Computed values

Task: estimate the r2SCAN meta-GGA result for chlorine interstitial (Cl_i) in a-In-Ga-Zn-O with In:Ga:Zn = 2:1:2 (at a site where it rests at charge -1 as a chloride ion, with Cl bonded to Zn at 2.57 Å, Ga at 2.60 Å, Zn at 2.63 Å, In at 2.66 Å, In at 2.98 Å, Fermi level at the conduction band minimum, against ½Cl2) (remark: a learned potential made the glass; not checked against measurements; one site in one model).
Answer: formation energy at charge -1 -0.50 eV

Task: estimate the r2SCAN+rVV10 result for the reaction PH2C(CH3)3(g) → PHC(CH3)3* + H* (dissociative adsorption; PHC(CH3)3 goes to the In atom and H to the As atom) at two bonded surface atoms (bare In and bare As) on adsorbate-free InAs(110) (1.57 nm² supercell).
Answer: length of the newly formed P-In bond in the product 2.54 Å and length of the newly formed H-As bond in the product 1.51 Å